DFT results

Mo(110), with half a layer of O in threefold hollows (2×1), surface Mo atom (bonded to O and 10 Mo, and to N of the adsorbate; 1.1 Å below the adsorbate-free surface's top heavy atom) beside intact adsorbed pyridine, coverage 0.89 per nm²
functional: r²SCAN on r²SCAN+rVV10 geometries
net Bader charge of the molybdenum atom in the ground state: 0.46 e
Bader atomic charge q(Mo) in the core-hole final state, hole charge counted: 0.02 e